Calculated properties

- V6NiP (space group P-3): PET-OMat-S (machine-learned potential) Voigt–Reuss–Hill shear modulus 95.64 GPa, polycrystalline Young's modulus (Hill) 244.7 GPa, max. Γ phonon freq. (computed cell) 330.2 1/cm, total energy with respect to the Pm-3-ordered phase 5.365 meV per atom, ν_VRH 0.279, longitudinal wave speed cL in a polycrystal 6.913 km/s